Computed values

* MnNb₈ (I4/mmm): DFT (r2SCAN) μ_Mn 3.16 μ_B
* Mg₄CsSbP₂ (P4/mmm): r²SCAN+rVV10 DOS effective mass m_d* of the conduction band 0.36 m_0, N_c at room temperature 5.4e+18 cm^-3, energy separation to the next conduction band 0.96 eV, m_h* 2.1 m_0, density-of-states mass m_d* for holes 4.8 m_0, N_v at room temperature 2.7e+20 cm^-3
* Sc4NbN5 (Immm): DFT (r2SCAN) incompressibility 237 GPa
* PuAgNaS₃ (P2₁/m): DFT (r2SCAN) principal component of the electric field gradient at the sodium site 0.31 ×10²¹ V/m², Na-site field-gradient asymmetry parameter 0.30, Na NQCC (absolute value) 0.781 MHz, highest ν_NQR(Na) 0.397 MHz, principal component of the electric field gradient at the silver site -6.38 ×10²¹ V/m², Ag-site field-gradient asymmetry parameter 0.18
* Zn₂AgLa₂ (C2/m): DFT (r2SCAN) volume-normalized absorption cross section of a small nanosphere in water (400–700 nm) 25 μm²/μm³, volume-normalized absorption cross section of a small nanosphere in water (700–1350 nm) 4.8 μm²/μm³
* Al₂MgSi₂ (P3̄m1): DFT (r2SCAN) incompressibility 70 GPa
* Ga₃PtPdRhSc₃ (P6̄): DFT (r2SCAN) ħω_p 3.05 eV, rms Fermi velocity ⟨v_F²⟩^(1/2) 2.94 ×10⁵ m/s, product of resistivity and mean free path 18.1 ×10⁻¹⁶ Ω m², minimum plasma frequency 3.01 eV, ħω_p (max) 3.14 eV, resistivity–mean free path product along the best axis 15.3 ×10⁻¹⁶ Ω m²
* Al₂Ta₃N (P4₁32): DFT (r2SCAN) Re(ε) at 633 nm 3.4, ε″(633 nm) 25
* NbMnCa₂O₆ (P2₁/m): r²SCAN+U Néel temperature 37 K, T_ord (mean field) 69 K, Θ_CW 44 K, total magnon bandwidth W_mag 15 meV, maximum magnon velocity v_max 2.2 km s⁻¹, smallest spin wave velocity 0.57 km s⁻¹
* SnPd₂Zr₂Ge (Pm): DFT (r2SCAN) computed lowest direct bandgap 0.63 eV, computed fundamental gap including spin–orbit effects 0.59 eV
* IrBaO₃ (P6₃mc): DFT (r2SCAN) Re(ε) at 633 nm 3.4, ε″(633 nm) 0.18
* Hg₂CaRb₃Br₉ (P3̄m1): r²SCAN+rVV10 computed lowest direct bandgap 1.01 eV, computed fundamental gap including spin–orbit effects 0.91 eV
* CaAu5Ga2 (Immm): DFT (r2SCAN) unscreened Drude plasma frequency ħω_p 5.67 eV, minimum unscreened plasma energy over polarizations 5.41 eV, lowest plasmon frequency 11.53 eV, plasmonic quality factor −ε_1/ε_2 at 633 nm 0.84, solar absorptance at zero transmittance 28 %, light transmittance τ_v of a 10 nm layer 27 %
* GaSe₂ (P1̄): r²SCAN+rVV10 shear modulus μ 11.9 GPa, modulus of elasticity 30.9 GPa, Poisson's coefficient ν 0.30, crystal density 4.87 g cm⁻³, bulk modulus 24.2 GPa, universal anisotropic index 5.3
* C21H14INO2S (P-1): r²SCAN+rVV10 E_form 0.0 eV atom⁻¹
* Rb2LiCeI6 (Fm-3m): r²SCAN+U net magnetization 0.1 μB per atom